First-principles data

When Si incorporated on the As sublattice paired with S incorporated on the As sublattice (SiAs–SAs) in GaAs (gallium monoarsenide) is calculated with HSE06, the binding energy (positive if they attract) (Fermi level at the valence band's top) is 0.30 eV, the binding energy (positive if they attract) (Fermi level at mid-gap) is 0.30 eV, the binding energy (positive if they attract) (Fermi level at the conduction band's bottom) is 0.30 eV and the binding energy (positive if they attract) (between neutral defects) is 1.65 eV.